Calculated properties

DFT (r2SCAN) run on amorphous In-Ga-Zn oxide (In:Ga:Zn = 1:3:2), O atom (bonded to 2 Ga and 1 Zn at 1.84 to 1.97 Å), defect-free, quenched sample 6 (remark: such values missed their lab check; a learned potential made the glass) finished: ¹⁷O quadrupolar coupling constant C_Q = 4.88 MHz, EFG tensor asymmetry = 0.37
RPBE run on Ta diffusion along the coincidence interface of Cu(111) with β-Si3N4(0001), matched at 9:1 surface cells, rotated by 0°, Si3N4 strained by -0.3% and -0.3% (remark: the same calculation in r2SCAN missed its lab check; an idealized interface) finished: excess energy of Ta on a substitutional site over the most favorable Ta configuration there = 0.00 eV, relative energy of the substitutional Ta–vacancy pair on Cu sites, referenced to the most stable Ta state there = 0.29 eV, excess energy of interstitial or interstitialcy Ta over the most favorable Ta state there = 0.20 eV
HSE06-D3(BJ)//r2SCAN+rVV10 run on (101) surface of α-cristobalite SiO₂ with 4.9 Q³ silanols per nm², reaction O-Zr(C5H5)(NMe2)2* + NH3 → O-Zr(NH2)(NMe2)2* + CpH (co-reactant's ligand exchange; following O-H* + ZrCp(NMe2)3 → O-Zr(C5H5)(NMe2)2* + HNMe2; the grafted Zr is bonded to one O of the surface), 1.63 nm² surface cell finished: calculated band gap of the thin slab before the reaction step (surface states included) = 4.97 eV, vacuum-aligned highest occupied eigenvalue of the initial slab = -5.94 eV, slab LUMO energy relative to vacuum before the reaction step = -0.97 eV, calculated E_LUMO − E_HOMO of the thin slab in the TS configuration (surface states counted) = 4.50 eV, calculated thin-slab band gap including surface states after the reaction and removal of any gaseous product = 4.93 eV, energy of the slab's highest occupied state with respect to vacuum after reaction and desorption of any gaseous byproduct = -5.91 eV
binary-encounter-Bethe (BEB) theory on Hartree-Fock orbitals with an ωB97M-V threshold run on gaseous AlFBr2, name: dibromofluoroaluminium (remark: this method missed its lab check) finished: peak electron-impact total ionization cross section (TICS) = 10.6 Å²
RPBE//rev-vdW-DF2 run on the reaction Mo(PhEt)2(g) + 8 HCOOH(g) → Mo(s) + PhEt(g) + 16 CO(g) + 13 H2(g), PhEt: ethylbenzene (remark: this method missed its lab check, putting depositions too far uphill) finished: reaction energy (electronic) = 16.09 eV, free energy of reaction, ΔG_r, at 200 °C and a partial pressure of 1 bar for each gas = -1.47 eV, free energy of reaction, ΔG_r, at 300 °C and a partial pressure of 1 bar for each gas = -4.42 eV, free energy of reaction, ΔG_r, at 400 °C and a partial pressure of 1 bar for each gas = -7.38 eV
PBEsol on r2SCAN geometries run on excess Mn atom dissolved in porous OSG (SiCOH) at two methyl groups per three Si, total charge +2, E_F halfway between the band edges, sample mean over cells with the metal at each cell's lowest-energy site (remark: not checked against measurements; the glass is a bond-switching model) finished: solution energy with respect to elemental bulk Mn = 3.86 eV, dissolution energy with respect to a free Mn atom = -0.69 eV
r2SCAN on r2SCAN+rVV10 geometries run on bare Ge(100) in the p(2×2) buckled-dimer reconstruction, C atom (bonded to 3 H and Al; one of 2 alike) of intact adsorbed AlMe2Cl, coverage 0.78 × 10¹⁴ cm⁻² (remark: at best metastable, as a reacted form is lower) finished: net Bader charge of the carbon atom in the ground state = -0.77 e, final-state Bader charge of C, including the core-hole charge = -1.36 e, adsorbate Bader electron gain in the core-hole state (overstates charge transfer) = 0.21, full span of initial-state C 1s XPS shifts within the set of like atoms (highest − lowest) = 0.20 eV
hybrid DFT (HSE06) run on ordered Hf₀.₅Zr₀.₅O₂ (space group Pc, no. 7), lanthanum at the zirconium position next to tungsten at the hafnium position, polar orthorhombic phase, Hf and Zr in alternate (001) planes, charge 0, spin 1/2, about C1 symmetry, nucleus: O with 1 W at 2.09 Å, 2 Zr at 2.15 to 2.37 Å and 1 Hf at 2.22 Å, 2.09 Å from the atom with the most spin finished: isotropic ¹⁷O hyperfine constant A_iso = 0.05 MHz, ¹⁷O anisotropic hfi parameter (A∥ − a)/2 = -4.84 MHz, e²qQ/h for ¹⁷O = -2.21 MHz, asymmetry parameter of the electric-field-gradient (EFG) tensor = 0.74, spin density integrated over the atom's Voronoi cell = 0.039 electrons, PAW-sphere p spin population of the atom = 0.012 electrons
DFT (r2SCAN) run on AlN, carbon at the nitrogen position next to yttrium at the aluminum position, ground-state structure at each charge state q (remark: not checked against measurements) finished: minimum principal component of the elastic dipole tensor, charge state +3, Fermi level at the valence band maximum (positive for expansion) = 16.2 eV, middle of the three eigenvalues of the elastic dipole P, charge state q = +3, Fermi level pinned at the VBM, P > 0 for expansion = 19.1 eV, P_1 in the +3 charge state for E_F = E_v (elastic dipole principal values ordered P_1 ≥ P_2 ≥ P_3, positive for dilatation of the crystal) = 38.2 eV
RPBE//rev-vdW-DF2 run on reaction Ir(cod)Cp(g) + 67/2 N2O(g) → Ir(s) + 12 CO2(g) + CO(g) + 67/2 N2(g) + 17/2 H2O(g), cod: 1,5-cyclooctadiene (remark: this method missed its lab check, putting depositions too far uphill) finished: reaction energy (electronic) = -81.55 eV, free energy of reaction, ΔG_r, at 200 °C and a partial pressure of 1 bar for each gas = -98.13 eV, free energy of reaction, ΔG_r, at 300 °C and a partial pressure of 1 bar for each gas = -101.26 eV, free energy of reaction, ΔG_r, at 400 °C and a partial pressure of 1 bar for each gas = -104.45 eV
DFT (r2SCAN) run on 4H-SiC, phosphorus at the carbon position next to a hydrogen interstitial defect, at a hexagonal (h) C lattice site, total spin moment 0 μB in the +2 charge state and 1 μB in the +1 charge state, a metastable rather than ground state in the +2 charge state (remark: one charge is never the lowest (negative U); the pair isn't bound at some charges; this method missed its lab check) finished: (2+/+) defect level above the top of the valence band = 1.16 eV, (2+/+) defect level below the bottom of the conduction band = 1.45 eV
harmonic transition-state theory on rev-vdW-DF2 run on SiH₄(a) → SiH₃(a) + H(a) on Si-terminated NbSi₂(101̄2) predosed to a coverage of 9.1 Cl atoms/nm², 1.53 nm² surface supercell (remark: this method missed its lab check on clean surfaces' barriers; the surface itself rearranges; an adsorbed state may be short-lived; the layer has a lower arrangement that the search missed; the layer rearranges into a higher form than its reference, and a lower one may exist; the search may have missed a lower arrangement of the layer; may include a further rebuilding of the surface; the barrier may be far too high, as the top wasn't joined to the reactant; no saddle, as the path falls straight to the products) finished: decadic logarithm of the forward rate coefficient in s⁻¹ at 200 °C = 6.5, decadic logarithm of the forward rate coefficient in s⁻¹ at 300 °C = 7.1, decadic logarithm of the forward rate coefficient in s⁻¹ at 400 °C = 7.5
r2SCAN with half a core hole run on amorphous Ga-Zn mixed oxide with a molar Ga-to-Zn ratio of 2:1, O atom (neighbours Ga at 1.87 Å (which has 5 O), Ga at 1.92 Å (3 O), Zn at 1.93 Å (4 O); 3.07 Å from the defect) at an O vacancy (charge 0; the missing O was bonded to 3 Ga; nearest metals Ga at 1.6 Å, Ga at 1.7 Å, Ga at 2.4 Å, Ga at 2.8 Å and Zn at 3.1 Å), 1 eV line broadening, absolute energy scale set by the measured peak of ZnO (remark: such values missed their lab check; a learned potential made the glass; includes a lasting rearrangement of the glass) finished: O K-edge XANES onset energy at σ = 0.25 Mb = 531.91 eV, O K-edge XAS centroid (528–548 eV) = 539.11 eV, O K-edge XAS peak position (1st of 2 peaks) = 537.8 eV, absorption peak position E_peak at the O K edge (peak 2 of 2) = 540.6 eV
transition-state theory on rev-vdW-DF2 with r2SCAN+rVV10's prefactor run on Rh adatom on single-layer 1T-HfS₂ (remark: the same calculation in r2SCAN+rVV10 missed its lab check on barriers) finished: rate constant k_hop(25 °C) per path, easiest direction = 0.0061 s⁻¹, rate constant k_hop(100 °C) per path, easiest direction = 5.6 s⁻¹, rate constant k_hop(250 °C) per path, easiest direction = 14000 s⁻¹, rate constant k_hop(400 °C) per path, easiest direction = 1e+06 s⁻¹
LAK on r2SCAN geometries run on amorphous In-Ga mixed oxide with a molar In-to-Ga ratio of 2:1, O atom (bonded to 4 In; 2.41 Å from the defect) at interstitial H (charge +1; as a hydroxyl; nearest metals In at 2.4 Å, In at 2.4 Å, In at 2.7 Å, Ga at 2.7 Å and Ga at 2.9 Å) (remark: such values missed their lab check; a learned potential made the glass) finished: ¹⁷O quadrupolar coupling constant C_Q = 1.85 MHz
PBE0-D3(BJ) on r2SCAN+rVV10 geometries run on amorphous GeO2, one H2O molecule, at one cell's bottleneck, in a ring of 11 Ge and 11 O atoms, centred 2.18 Å from the nearest atom of the undisturbed glass, closest contact H to O 1.89 Å (remark: not checked against measurements; a learned potential made the glass) finished: activation energy for permeation, from the gas phase to the top of the easiest path through the glass = -0.09 eV, diffusion energy barrier ΔE_diff (top of the easiest pathway through the glass, with the lowest-energy site as zero) = 0.65 eV